Computed values

PBEsol on HSE06 geometries gives C_O–V_O in ferroelectric orthorhombic HfO2 (charge +3, spin 1/2, on the O site with 3 Hf at a mean 2.10 Å and the O site with 4 Hf at a mean 2.18 Å, about C1 symmetry, nucleus: O with 1 C at 1.40 Å and 3 Hf at 2.07 to 2.61 Å, 1.4 Å from the atom with the most spin) (remark: the electron may be partly the host's own) an isotropic ¹⁷O hyperfine coupling a of -4.59 MHz, an axial ¹⁷O hyperfine coupling b (A∥ = a + 2b) of -18.0 MHz, a quadrupole coupling eQVzz/h of ¹⁷O of -6.50 MHz and a net spin on the atom (in its Voronoi cell) of 0.110 electrons.
PBEsol on HSE06 geometries predicts that C on O's site next to Zn on Al's site in α-Al2O3 (R-3c) (charge +2, spin 1/2, about C1 symmetry, nucleus: O with 3 Al at 1.79 to 1.91 Å, 2.59 Å from the atom with the most spin) has an isotropic ¹⁷O hyperfine coupling a of -15.8 MHz, an axial ¹⁷O hyperfine coupling b (A∥ = a + 2b) of -8.06 MHz, a quadrupole coupling eQVzz/h of ¹⁷O of 2.35 MHz and a net spin on the atom (in its Voronoi cell) of 0.050 electrons.